DFT results

compound & symmetry & method & bulk modulus [GPa] \\
\hline
Ac2SeTeCl2 & P-3m1 & DFT-r2SCAN & 52 \\